Calculated properties

[G0W0@ωB97X-D3(BJ)//ωB97X-D3(BJ)] gaseous BCl2(NEt2), name: dichloro(diethylamino)borane (remark: not checked against measurements): BE of occupied level 22 (levels counted from the highest, degeneracies grouped) = 28.8 eV